## Co3NiSi4 (Pm)
r2SCAN results
remark: the magnetic order is undecided
largest site-resolved magnetic moment: 0.71 Bohr magnetons
magnetisation μ0M: 0.00 T
absolute value of the spin polarization at EF: 0.00 %

## ThSiO4 (I4_1/a)
r2SCAN results
net magnetization: 0.0 μB/atom

## Na2O2 (P-62m)
derived from HSE06, and from the study of self-trapping (r2SCAN+rVV10, with the carrier's self-interaction removed) results
computed band gap Eg less the depth of the STH state: 1.52 eV

## YbPtInGa (Pnma)
r2SCAN+U results
energy of the trivalent state relative to the divalent state: 0.27 eV per ion
volume contraction on going from the divalent to the trivalent state: 4.9 %

## Sr3Sc2O5Cl2 (I4/mmm)
r2SCAN results
modulus of rigidity (G): 47 GPa
E-modulus: 117 GPa

## HfS2 (P63mc)
evGW0 from r2SCAN results
minimum direct band gap (evGW0): 3.36 eV

## SrHgCd2GeS6 (Cc)
HSE06 results
computed minimum direct energy gap: 2.82 eV
computed fundamental gap including spin–orbit effects: 2.81 eV
ΔE vs. competing phases: 37 meV atom⁻¹

## HfPt3Ag2 (P4mm)
r2SCAN results
modulus of rigidity (G): 76 GPa
E-modulus: 201 GPa

## Sc4Ta2B6N3 (P-3m1)
r2SCAN results
modulus of rigidity (G): 193 GPa
E-modulus: 456 GPa

## Mg3Ni2 (Cmmm), (111) facet, no spin
r2SCAN results
surface energy σ: 0.9 J m-2

## K2SnF4 (Cc)
r2SCAN results
modulus of rigidity (G): 9 GPa
E-modulus: 23 GPa

## Hg(NO3)2 (P-3), (0001) facet
r2SCAN+D4 results
valence band maximum below the vacuum level: 7.4 eV

## chalcopyrite LiInTe2
r2SCAN+rVV10 results
theoretical density: 4.79 g cm⁻³
ΔE vs. competing phases: -31 meV atom⁻¹
energy of cohesion: 3.07 eV atom⁻¹
measured: density 4.87 g/cm³ (tetragonal)

## CsTe4 (I4/mmm)
r2SCAN results
mean atomic volume: 39 Å³/atom

## SbAsSeS2 (P2_1/c)
r2SCAN+D4 results
modulus of rigidity (G): 13 GPa
E-modulus: 32 GPa

## La2Te2O7 (Fd-3m), (100) surface
r2SCAN+rVV10 results
remark: a learned potential puts a cut that couldn't be used 0.17 J/m² lower; the crystal distorts in a learned potential
ionization potential (semilocal DFT): 3.42 eV
semilocal EA: 1.68 eV

## HgNb7S16 (P2/c), (10-2) facet
r2SCAN+rVV10 results
vacuum work function: 5.8 eV

## Sc7AlO12 (R-3), (21-31) facet
r2SCAN results
surface energy σ: 1.5 J m-2

## Cd4SiTe6 (Cc)
r2SCAN+rVV10 results
enthalpy of formation: -0.4 eV atom⁻¹

## ThAuH (Cmcm), (100) surface
r2SCAN results
surface energy σ: 1.4 J m-2

## SiAs2Te4 (R-3m)
r2SCAN+D4 results
computed band-gap energy: 0.0 eV

## Pb26BeS27 (Imm2)
r2SCAN+rVV10 results
net magnetization: 0.0 μB/atom

## CsSn9Se12S6 (P-3m1)
r2SCAN+rVV10 results
enthalpy of formation: -0.5 eV atom⁻¹

## NaYZn(SO4)3 (R3c)
HSE06 results
computed minimum direct energy gap: 6.63 eV